Simulation summary

When Sn₅S₇Se₃ [P3m1, trigonal] (P3m1-type order, 20% pairs of dissimilar atoms) is calculated with PBE+D3(BJ), the ΔH_f is -0.49 eV/atom.

When RhNiCu [I4mm] is calculated with AM05, the ΔH_f is 0.10 eV/atom.

When Pt₃Ga₃BC [Amm2, orthorhombic] is calculated with PBE, the ΔH_f is 0.34 eV/atom.

When Sr2TiRuO6 [P4/mmm] is calculated with RPBE (remark: doubtful: it includes the strain energy of another functional's geometry), the ΔH_f is -2.26 eV/atom.

We ran MACE-MPA-0+D3(BJ) (machine-learned potential) on SnSrTi2O6 [Fm-3m] and found that its ΔH_f is -2.91 eV/atom.

When PdCoSi [P-62m, hexagonal] is calculated with PBEsol, the ΔH_f is -0.56 eV/atom.

When TaMo₃Te₈ [P-6m2, hexagonal] is calculated with r²SCAN (remark: doubtful: it includes the strain energy of another functional's geometry), the ΔH_f is -0.33 eV/atom.

We ran PBE on Ca₂CuGe [Amm2, orthorhombic] (remark: doubtful: it includes the strain energy of another functional's geometry) and found that its ΔH_f is -0.38 eV/atom.

We ran PBEsol on Y₂GaVO₇ [Cm, monoclinic] and found that its ΔH_f is -2.94 eV/atom.

When Cu₂MnSn [Ama2, orthorhombic] is calculated with PET-OMat-S (machine-learned potential) (remark: not the ground state), the ΔH_f is 0.08 eV/atom.

We ran PBE on MnCoGe [Pnma] and found that its ΔH_f is -0.18 eV/atom.

When Pt₂HgSe₃ [P-3m1, trigonal] is calculated with PBE (remark: doubtful: it includes the strain energy of another functional's geometry), the ΔH_f is -0.25 eV/atom.

When LaBiAl2O6 [R32] is calculated with PBEsol, the ΔH_f is -2.75 eV/atom.

When NbSiC₂ [P3m1, trigonal] is calculated with PBE (remark: doubtful: it includes the strain energy of another functional's geometry), the ΔH_f is 0.02 eV/atom.

We ran SevenNet-l3i5 (machine-learned potential) on MgZn₃S₄ [P3m1, trigonal] and found that its ΔH_f is -0.96 eV/atom.

We ran PBEsol on Zn₄S₃Te [P3m1, trigonal] and found that its ΔH_f is -0.65 eV/atom.

When Ge₄S₂TeSe [Pm, monoclinic] is calculated with SevenNet-l3i5 (machine-learned potential) (remark: doubtful: it includes the strain energy of another functional's geometry), the ΔH_f is -0.18 eV/atom.

We ran PET-MAD-S 1.6 (machine-learned potential) on 4H-ZnS [P6₃mc, hexagonal] (initially P63mc, polymorph 1) and found that its ΔH_f is -1.02 eV/atom. Measurements on ZnS (phase not stated) find a formation enthalpy of -205.6 kJ/mol, or -1.065 eV/atom (298 K).

We ran PBEsol on HfMoS₅ [Pm, monoclinic] (remark: doubtful: it includes the strain energy of another functional's geometry) and found that its ΔH_f is -0.60 eV/atom.

When La₂FeScO₆ [P4/mmm, tetragonal] is calculated with PBEsol, the ΔH_f is -2.92 eV/atom.

We ran PBE+U on LiCaMnF6 [Cc] and found that its ΔH_f is -3.38 eV/atom.

We ran SevenNet-l3i5 (machine-learned potential) on TiCo₂NiSi₂ [Pmn2₁, orthorhombic] and found that its ΔH_f is -0.68 eV/atom.

When CoNi₂Fe₂ [R3m, rhombohedral] is calculated with r²SCAN (remark: doubtful: it includes the strain energy of another functional's geometry), the ΔH_f is 0.02 eV/atom.

We ran PBEsol on BeSiN₂ [P3m1, trigonal] (remark: doubtful: it includes the strain energy of another functional's geometry) and found that its ΔH_f is -1.20 eV/atom.

When HfZr₂TiN₄ [C2/m, monoclinic] is calculated with r²SCAN, the ΔH_f is -1.97 eV/atom.

When CrTiWN₃ [P-3m1, trigonal] is calculated with PET-OMat-S (machine-learned potential), the ΔH_f is -0.72 eV/atom.

We ran PBE on ZrV₆Ge₄Si₂ [P6/mmm, hexagonal] and found that its ΔH_f is -0.47 eV/atom.

We ran PBEsol on MgLi₂ [Fd-3m, cubic] and found that its ΔH_f is 0.00 eV/atom.

We ran PBE+U on Rb₂Mn₃PdO₆ [R3m, rhombohedral] and found that its ΔH_f is -1.52 eV/atom.

We ran PET-OMat-S (machine-learned potential) on InB₄AlN₆ [P3m1, trigonal] and found that its ΔH_f is -0.52 eV/atom.

We ran PBEsol on Li₅AgO₂S [P4/mmm, tetragonal] and found that its ΔH_f is -1.41 eV/atom.

We ran r²SCAN on Al₂AsSb [R3m, rhombohedral] (remark: doubtful: it includes the strain energy of another functional's geometry) and found that its ΔH_f is -0.39 eV/atom.